compound	system	method	remark	Hf 4f7/2 core ionization energy (relative to the vacuum level of the surface with no adsorbate, calibrated using one experimental peak) [eV]
bare amorphous HfO2	surface Hf atom (bonded to 5 O, and to O of the adsorbate; 1.8 Å below the adsorbate-free surface's top heavy atom) beside reacted acetylacetone (enol) (split into C5H7O2 (on Hf) and H (on O)), coverage 0.84 per nm²	r2SCAN ΔSCF on r2SCAN+rVV10 geometries	its lab check passed, but had no case like this; one small patch, and a learned potential made the glass; its calibration, in a metal, may not carry over; other products may be lower; less sure for a transition metal in a compound	22.09